First-principles data

Q: What does LDA give for Ga2Al2N3P [P3m1] (at 5 GPa)?
A: The density of states within about 0.2 eV of the Fermi energy is 0.086 states/eV per atom.

Task: estimate the PBEsol result for monoclinic InAu₂Sb [Pm, no. 6].
Answer: density of states within about 0.2 eV of the Fermi energy 0.402 states/eV per atom and average electron speed at the Fermi level 9.141 10⁵ m/s

Task: estimate the MS-B86bl result for trigonal TiMo₂Se₆ [P3m1, no. 156] (biaxially strained by -1.5% in the (0001) plane, cell otherwise fixed).
Answer: density of states within about 0.2 eV of the Fermi energy 0.128 states/eV per atom

Q: What does r²SCAN+SOC give for cubic YAg₂Al [Fm3̄m, no. 225]?
A: The density of states within about 0.2 eV of the Fermi energy is 0.337 states/eV per atom and the average electron speed at the Fermi level is 7.089 10⁵ m/s.

Task: estimate the LDA result for tetragonal TaPd [P4/nmm, no. 129].
Answer: density of states within about 0.2 eV of the Fermi energy 0.564 states/eV per atom and average electron speed at the Fermi level 4.778 10⁵ m/s

Q: What does PBEsol give for hexagonal TiNbGaC [P6̄m2, no. 187]?
A: The density of states within about 0.2 eV of the Fermi energy is 0.309 states/eV per atom, the G_Hill is 114.2 GPa, the aggregate Young's modulus Y (VRH) is 281.4 GPa, the second-order elastic constant C11 is 323.3 GPa, the second-order elastic constant C12 is 107.2 GPa and the second-order elastic constant C13 is 106.8 GPa.

Task: estimate the optB88-vdW result for Ta2SiGe3 [P3m1].
Answer: density of states within about 0.2 eV of the Fermi energy 0.790 states/eV per atom

Q: What does LAK give for cubic Pt₂Si [Fm3̄m, no. 225]?
A: The density of states within about 0.2 eV of the Fermi energy is 0.553 states/eV per atom and the average electron speed at the Fermi level is 5.370 10⁵ m/s.

Q: What does WC give for orthorhombic YGe₃ [Cmcm, no. 63] (under uniaxial strain of -1% in the [010] direction)?
A: The density of states within about 0.2 eV of the Fermi energy is 0.317 states/eV per atom.

Q: What does vdW-DF-cx give for BaCaMg [P4/nmm]?
A: The density of states within about 0.2 eV of the Fermi energy is 1.090 states/eV per atom.

Q: What does r²SCAN+D3(BJ)-ATM give for trigonal TaSnSSe₃ [P3m1, no. 156] ([112̄0], [11̄00] shear strain component = +3%)?
A: The density of states within about 0.2 eV of the Fermi energy is 0.364 states/eV per atom, the strain-induced change in total energy is 3.283 meV/atom and the shearing stress is 1.473 GPa.

Q: What does mBEEF give for cubic TiPt₂Al [Fm3̄m, no. 225]?
A: The density of states within about 0.2 eV of the Fermi energy is 0.708 states/eV per atom and the average electron speed at the Fermi level is 4.527 10⁵ m/s.

Q: What does PBEsol give for tetragonal Zn₂Sc₂Zr [I4/mmm, no. 139] (in the unit cell of Mg₂Sc₂Zr)?
A: The density of states within about 0.2 eV of the Fermi energy is 1.027 states/eV per atom, the ħω_p (directional average) is 3.459 eV, the ab-plane unscreened plasma frequency is 3.768 eV, the bare c-axis plasma frequency ω_p,c is 2.736 eV, the mean ρ_0 × λ over crystal directions is 14.63 10⁻¹⁶ Ω m² and the product of resistivity and electron mean free path in the ab plane is 12.49 10⁻¹⁶ Ω m².

Task: estimate the r²SCAN result for orthorhombic VRu₂ [Immm, no. 71] (under biaxial strain of -0.8% in the (100) plane).
Answer: density of states within about 0.2 eV of the Fermi energy 1.300 states/eV per atom, average electron speed at the Fermi level 3.468 10⁵ m/s, strain-induced change in total energy 2.408 meV/atom and mean in-plane stress (negative in compression) -3.519 GPa

Task: estimate the WC result for orthorhombic Ta₃TiC₄ [Pmmm, no. 47].
Answer: density of states within about 0.2 eV of the Fermi energy 0.332 states/eV per atom

Task: estimate the PBEsol result for orthorhombic Cu₂SnS₃ [Imm2, no. 44] (under biaxial strain of -1% in the (001) plane).
Answer: density of states within about 0.2 eV of the Fermi energy 0.063 states/eV per atom, strain-induced change in total energy 1.030 meV/atom and mean in-plane stress (negative in compression) -0.848 GPa